r2SCAN+rVV10 gives C8H8O4Zn [P-1] an electrons per atom (filled shells, Zn 3d) of 9.9, a band centre from the valence band top (filled shells, Zn 3d) of -4.41 eV, an electrons per atom (filled shells, H 1s) of 0.7, a band centre from the valence band top (filled shells, H 1s) of -4.79 eV, an electrons per atom (filled shells, C 2p) of 2.7 and a band centre from the valence band top (filled shells, C 2p) of -4.59 eV.
r2SCAN meta-GGA predicts that Ca2Rh3Sn5 [Cmc21] has an electrons per atom (filled shells, Rh 4d) of 8.6, a band centre from the Fermi level (filled shells, Rh 4d) of -2.33 eV, an electrons per atom (filled shells, Sn 5s) of 1.5, a band centre from the Fermi level (filled shells, Sn 5s) of -7.52 eV, an electrons per atom (filled shells, Sn 5p) of 2.8 and a band centre from the Fermi level (filled shells, Sn 5p) of -3.02 eV.
r2SCAN meta-GGA predicts that Ni3RhGa4 [R3] has an electrons per atom (filled shells, Ni 3d) of 8.9, a band centre from the Fermi level (filled shells, Ni 3d) of -1.85 eV, an electrons per atom (filled shells, Rh 4d) of 8.4, a band centre from the Fermi level (filled shells, Rh 4d) of -2.79 eV, an electrons per atom (filled shells, Ga 4s) of 1.1 and a band centre from the Fermi level (filled shells, Ga 4s) of -7.03 eV.
r2SCAN meta-GGA gives SrPdZn4 [Pmma] an electrons per atom (filled shells, Pd 4d) of 9.6, a band centre from the Fermi level (filled shells, Pd 4d) of -3.50 eV, an electrons per atom (filled shells, Zn 3d) of 10 and a band centre from the Fermi level (filled shells, Zn 3d) of -7.42 eV.
r2SCAN meta-GGA gives TaNiPtCu [I-4m2] an electrons per atom (filled shells, Ta 5d) of 4.1, a band centre from the Fermi level (filled shells, Ta 5d) of -3.73 eV, an electrons per atom (filled shells, Ni 3d) of 8.8, a band centre from the Fermi level (filled shells, Ni 3d) of -2.49 eV, an electrons per atom (filled shells, Pt 5d) of 8.9 and a band centre from the Fermi level (filled shells, Pt 5d) of -4.91 eV.
r2SCAN meta-GGA gives RbPaIrO6 [Imma] an electrons per atom (filled shells, Ir 5d) of 6.0, a band centre from the valence band top (filled shells, Ir 5d) of -5.08 eV, an electrons per atom (filled shells, O 2p) of 4.7 and a band centre from the valence band top (filled shells, O 2p) of -2.70 eV.
r2SCAN meta-GGA gives La3MgPd12 [P4/mmm] an electrons per atom (filled shells, La 5d) of 2.2, a band centre from the Fermi level (filled shells, La 5d) of -2.93 eV, an electrons per atom (filled shells, La 4f) of 0.3, a band centre from the Fermi level (filled shells, La 4f) of -2.36 eV, an electrons per atom (filled shells, Pd 4d) of 9.3 and a band centre from the Fermi level (filled shells, Pd 4d) of -2.54 eV.
r2SCAN meta-GGA predicts that Sc2AsSe [P4/mmm] has an electrons per atom (filled shells, Sc 3d) of 1.9, a band centre from the Fermi level (filled shells, Sc 3d) of -3.35 eV, an electrons per atom (filled shells, As 4s) of 1.6, a band centre from the Fermi level (filled shells, As 4s) of -11.57 eV, an electrons per atom (filled shells, As 4p) of 4.1 and a band centre from the Fermi level (filled shells, As 4p) of -3.38 eV.